{"compound": "pyrochlore Gd2Zr2O7", "method": "r2SCAN", "single-axis rms displacement u_rms (Gd, 298 K) [Å]": 0.094, "single-axis rms displacement u_rms (Zr, 298 K) [Å]": 0.062, "single-axis rms displacement u_rms (O, 298 K) [Å]": 0.085}
{"compound": "epsilon1-Cu3Ge", "space_group": "Pmmn, #59", "method": "r2SCAN", "single-axis rms displacement u_rms (Cu, 298 K) [Å]": 0.094, "single-axis rms displacement u_rms (Ge, 298 K) [Å]": 0.082}
{"compound": "rhombohedral Ba1 Mg1 O8 S2", "space_group": "R-3, #148", "method": "r2SCAN", "single-axis rms displacement u_rms (Ba, 298 K) [Å]": 0.098, "single-axis rms displacement u_rms (Mg, 298 K) [Å]": 0.085, "single-axis rms displacement u_rms (S, 298 K) [Å]": 0.077, "single-axis rms displacement u_rms (O, 298 K) [Å]": 0.101}
{"compound": "YTa7O19", "space_group": "P-6c2", "method": "r2SCAN", "single-axis rms displacement u_rms (Y, 298 K) [Å]": 0.081, "single-axis rms displacement u_rms (Ta, 298 K) [Å]": 0.063, "single-axis rms displacement u_rms (O, 298 K) [Å]": 0.083}
{"compound": "hexagonal La2 O2 Se1", "space_group": "P6_3/mmc, #194", "method": "r2SCAN", "single-axis rms displacement u_rms (La, 298 K) [Å]": 0.071, "single-axis rms displacement u_rms (O, 298 K) [Å]": 0.087, "single-axis rms displacement u_rms (Se, 298 K) [Å]": 0.083}
{"compound": "tetragonal Ba1 Ca2 H14 Ti2", "space_group": "I4/mmm, #139", "method": "r2SCAN", "single-axis rms displacement u_rms (Ba, 298 K) [Å]": 0.092, "single-axis rms displacement u_rms (Ca, 298 K) [Å]": 0.089, "single-axis rms displacement u_rms (Ti, 298 K) [Å]": 0.071, "single-axis rms displacement u_rms (H, 298 K) [Å]": 0.148}
{"compound": "GeSi", "space_group": "Pmma", "method": "r2SCAN", "single-axis rms displacement u_rms (Ge, 298 K) [Å]": 0.080, "single-axis rms displacement u_rms (Si, 298 K) [Å]": 0.080}
{"compound": "rhombohedral Ga1 Ge1 Se1", "space_group": "R-3m, #166", "method": "r2SCAN+rVV10", "single-axis rms displacement u_rms (Ga, 298 K) [Å]": 0.110, "single-axis rms displacement u_rms (Ge, 298 K) [Å]": 0.109, "single-axis rms displacement u_rms (Se, 298 K) [Å]": 0.108}